DFT results

compound	space group	system	method	remark	result
Ca3AlP3	Pnma	Li on Ca's site, site 4c at 0.27 0.25 0.29	DD-RSH-CAM	further charges may be stable	ε(+1/−1) − E_v 0.39 eV; E_c − ε(+1/−1) 1.35 eV
RbAuBr4	P21/c	interstitial H	DD-RSH-CAM	further charges may be stable	ε(+1/0) − E_v 1.96 eV; E_c − ε(+1/0) 1.46 eV; ε(0/−1) − E_v 3.08 eV; E_c − ε(0/−1) 0.33 eV
MgCd2S3	Imm2	S on Cd's site	r2SCAN with HSE06 band edges	-	ε(+2/+1) − E_v 0.26 eV; E_c − ε(+2/+1) 2.52 eV; ε(+1/0) − E_v 0.80 eV; E_c − ε(+1/0) 1.98 eV; ε(0/−1) − E_v 1.93 eV; E_c − ε(0/−1) 0.85 eV
Sr₂In₂O₅	C2/m, #12	Sn_In defect	r2SCAN with HSE06 band edges	-	ε(+1/0) − E_v 3.01 eV; E_c − ε(+1/0) 0.02 eV
Sc₂(SeO₃)₃	P6₃/m, #176	N_O defect, site 6h at 0.13 0.51 0.25	r2SCAN with HSE06 band edges	-	ε(+1/0) − E_v 0.84 eV; E_c − ε(+1/0) 4.87 eV; ε(0/−1) − E_v 2.46 eV; E_c − ε(0/−1) 3.25 eV
ordered Zr₀.₅Ti₀.₅O₂	P2/c, #13	Al_Zr defect	DD-RSH-CAM	-	ε(+1/0) − E_v 1.19 eV; E_c − ε(+1/0) 4.44 eV; ε(0/−1) − E_v 1.43 eV; E_c − ε(0/−1) 4.20 eV
ferroelectric orthorhombic ZrO₂	-	Ca_Zr defect	HSE	-	ε(0/−2) − E_v 1.12 eV; E_c − ε(0/−2) 4.38 eV
InSbO₄	P2₁/c, #14	Oᵢ defect	r2SCAN with HSE06 band edges	further charges may be stable	ε(+1/0) − E_v 0.96 eV; E_c − ε(+1/0) 1.78 eV
KBOF₂	P2₁/c, #14	S_F defect, site 4e at 0.09 0.72 0.37	r2SCAN with HSE06 band edges	-	ε(0/−1) − E_v 3.85 eV; E_c − ε(0/−1) 4.26 eV
rutile (TiO₂)	-	Al_Ti–Mg_Ti pair	r²SCAN	sensitive to the host's soft mode	ε(0/−3) − E_v -0.21 eV
beta-Ca₃N₂	-	Si_N defect	HSE	-	ε(0/−1) − E_v 1.13 eV; E_c − ε(0/−1) 0.59 eV
CsCdP₃O₉	Pnma, #62	Cs_Cd defect	DD-RSH-CAM	further charges may be stable	ε(0/−1) − E_v 2.79 eV; E_c − ε(0/−1) 6.77 eV
MgGeTe₂	R-3m, #166	Te_Ge defect	r2SCAN+rVV10 with HSE06 band edges	further charges may be stable	ε(+2/+1) − E_v 0.15 eV; E_c − ε(+2/+1) 0.47 eV; ε(+1/0) − E_v 0.17 eV; E_c − ε(+1/0) 0.46 eV
luzonite-type In₀.₂₅Ga₀.₇₅P	-	Mg_In defect	r2SCAN with HSE06 band edges	-	ε(0/−1) − E_v 0.06 eV; E_c − ε(0/−1) 1.99 eV
AgCu2PS4	Pmn21	interstitial H	HSE	-	ε(+1/−1) − E_v 1.06 eV; E_c − ε(+1/−1) 1.36 eV
CdInPSe	R3m, #160	Li_Cd defect	DD-RSH-CAM	-	ε(0/−1) − E_v 0.05 eV; E_c − ε(0/−1) 1.51 eV
Cu₂WO₄	P-1, #2	Mg_Cu defect, site 2i at 0.22 0.7 0.4	HSE	further charges may be stable	ε(+1/0) − E_v 1.52 eV; E_c − ε(+1/0) 0.82 eV
MgGaF₅	C222₁, #20	Fᵢ defect	HSE	-	ε(+1/0) − E_v 1.55 eV; E_c − ε(+1/0) 6.79 eV; ε(0/−1) − E_v 3.19 eV; E_c − ε(0/−1) 5.14 eV
rock salt BaTe	-	K_Ba defect	DD-RSH-CAM	further charges may be stable	ε(+1/−1) − E_v 0.17 eV; E_c − ε(+1/−1) 2.59 eV
RbSn₂(PO₄)₃	R-3, #148	Va_Sn defect, site 6c at 0 0 0.34	HSE	-	ε(−2/−3) − E_v 3.41 eV; E_c − ε(−2/−3) 2.29 eV; ε(−3/−4) − E_v 3.52 eV; E_c − ε(−3/−4) 2.18 eV
Cd5SeS4	R3m	S on Cd's site, site 3a at 0 0 0.8	HSE	further charges may be stable	ε(+1/0) − E_v 0.45 eV; E_c − ε(+1/0) 1.26 eV; ε(0/−1) − E_v 1.49 eV; E_c − ε(0/−1) 0.23 eV; ε(−1/−2) − E_v 1.68 eV; E_c − ε(−1/−2) 0.04 eV
Sc₃GaO₆	R-3, #148	Ga_Sc defect	HSE	-	ε(+2/0) − E_v 0.88 eV; E_c − ε(+2/0) 5.38 eV
Bi₂Ge₂Se₅	P-3m1, #164	Va_Se defect, site 2d at 1/3 2/3 0.41	DD-RSH-CAM	further charges may be stable; By its imaginary polar vibration the perfect crystal would distort at 0 K, and these numbers are for the undistorted form	ε(+2/+1) − E_v 0.61 eV; E_c − ε(+2/+1) 0.01 eV
hexagonal BN	-	Pᵢ defect	r2SCAN+rVV10 with HSE06 band edges	-	ε(+2/+1) − E_v 0.27 eV; E_c − ε(+2/+1) 5.25 eV; ε(+1/0) − E_v 1.89 eV; E_c − ε(+1/0) 3.62 eV; ε(0/−1) − E_v 2.87 eV; E_c − ε(0/−1) 2.65 eV